Within r2SCAN+rVV10, hexagonal NaCs2 (P6_3/mmc) is found to have a volume per atom of 89.9 Å3/atom.
The (11-26) surface of RaCN2 (R-3m) was studied in r2SCAN+rVV10, where its surface energy σ equals 0.57 J/m2.
Within DFT (r2SCAN), the (100) face of orthorhombic Os2Mn3Si (Immm) is found to have a surface energy σ of 2.24 J/m2.
Within DFT (r2SCAN), rhombohedral CdVTa2P2S2 (R-3m) is found to have a volume per atom of 17.9 Å3/atom.
Within DFT (r2SCAN), orthorhombic HfScSi4 (Amm2) is found to have a net spin moment of 0.00 μ_B/atom.
Within DFT (r2SCAN), LiTiTa2N4 (P-3m1) is found to have a max. atomic moment of 0.04 μ_B, a saturation magnetisation μ_0M_s of 0.04 T and a magnitude of the spin polarisation of the Fermi-level density of states of 26 %.
monoclinic Ca8Ge11OsO32 (C2/m) was studied in DFT (r2SCAN), where its theoretical band gap including spin-orbit coupling equals 0.75 eV.
Within r2SCAN+rVV10, tetragonal CdMg2Te3 (P4_2/mmc) is found to have an enthalpy of formation of -0.71 eV per atom.
Mg3Ga8Al2Sn3P16 (P-42c) was studied in DFT (r2SCAN), where its theoretical electronic band gap equals 1.74 eV.
Within DFT (r2SCAN), monoclinic Sc2ZnGeS6 (P2_1/c) is found to have a theoretical electronic band gap of 2.08 eV.
SrO2 (Pna21) was studied in DFT (r2SCAN), where its bulk elastic modulus equals 70 GPa.
Within DFT (r2SCAN), tetragonal WCu2Te4 (I-42m) is found to have a high-frequency dielectric constant ε∞ (r2SCAN) of 10.55.
Within DFT (r2SCAN), the (01-12) face of rhombohedral Ir2Ba3O9 (R-3c) is found to have a VBM depth below vacuum of 5.25 eV.
Within DFT (r2SCAN), tetragonal W7Ti2N10 (P4/mbm) (spin polarization neglected) is found to have an enthalpy of formation of -0.76 eV per atom.
Within DFT (r2SCAN), the (010) face of triclinic MoTa6PdLa8O32 (P1) is found to have a surface energy σ of 1.21 J/m2.
The (001) surface of CuCo4Pd2Te12 (C2/m) was studied in RPBE, where its RPBE ΔE_ads(*H) equals 0.40 eV.
Within DFT (r2SCAN), tetragonal Nb2B (I4/mcm) is found to have a net spin moment of 0.00 μ_B/atom.
Within r2SCAN+rVV10, orthorhombic MoPo2O7 (Pmn2_1) is found to have an enthalpy of formation of -1.50 eV per atom.
Within DFT (r2SCAN), tetragonal AlGa4AgTi2 (P4/mmm) is found to have an enthalpy of formation of -0.34 eV per atom.
tetragonal Ca2Rb3Cl7 (I4/mmm) was studied in r2SCAN+rVV10, where its bulk elastic modulus equals 24 GPa.
cubic CdNiLa4 (F-43m) was studied in DFT (r2SCAN), where its net spin moment equals 0.00 μ_B/atom.
The (411) surface of Pa3P4 (I-43d) was studied in DFT (r2SCAN), where its surface energy σ equals 1.52 J/m2.
monoclinic YLaO2 (C2/m) was studied in DFT (r2SCAN) (remark: the magnetic order is undecided), where its max. atomic moment equals 0.07 μ_B, its saturation magnetisation μ_0M_s equals 0.07 T and its magnitude of the spin polarisation of the Fermi-level density of states equals 12 %.
Within DFT (r2SCAN), spinel Al2ZnSe4 is found to have a G of 39 GPa and a Young's modulus of 100 GPa.